Simulation summary

## monoclinic HfO2 (space group P21/c), interstitial Mo, net spin 2 μB at charge +2 and 1 μB at charge +1, in a metastable form at charge +1
r²SCAN results
remark: from an extrapolated curve; such barriers missed their lab check, and real ones can be far lower
classical electron-capture energy barrier from the crossing of the configuration-coordinate curves, initial charge +2: 0.33 eV

## β-N4Si3, V_{N}-V_{Si} associate, on the N site with 3 Si neighbours at a mean 1.73 Å, net spin 1 μB at charge -2 and 0 μB at charge -3
r²SCAN results
remark: one charge is never the lowest (negative U); such barriers missed their lab check, and real ones can be far lower
classical electron-capture energy barrier from the crossing of the configuration-coordinate curves, initial charge -2: 1.72 eV
nonradiative hole capture barrier in the Marcus approximation, charge state -3 before capture: 0.72 eV

## 4H-SiC (space group P63mc), Cl on C's site next to a vacancy of C, on the hexagonal site of C and the hexagonal site of C, net spin 1 μB at charge 0 and 0 μB at charge -1
r²SCAN results
remark: from an extrapolated curve; such barriers missed their lab check, and real ones can be far lower
classical activation energy for hole capture at charge -1, from the CC diagram: 1.80 eV

## α-quartz O2Si, Nb_{Si} center, net spin 2 μB at charge -1 and 1 μB at charge -2
DD-r2SCAN results
remark: one vibration describes it poorly; the carrier changes its orbital on the way; from an extrapolated curve; such barriers missed their lab check, and real ones can be far lower
classical electron-capture energy barrier from the crossing of the configuration-coordinate curves, initial charge -1: 2.46 eV
non-radiative electron-capture barrier by Marcus theory, starting from charge state -1: 0.56 eV
nonradiative hole capture barrier in the Marcus approximation, charge state -2 before capture: 1.79 eV